DFT results

1. layered hexagonal (held flat) AlN with Mg on 16.7% of the cation sites and Ti on 16.7% of the cation sites, clamped to the wurtzite phase's (0001) plane at +3% biaxial strain, one quasi-random Al32Mg8Ti8N48 cell: HSE06 on r2SCAN+rVV10 geometries (remark: not checked against measurements) total energy relative to the wurtzite-structure film 71.0 meV per formula unit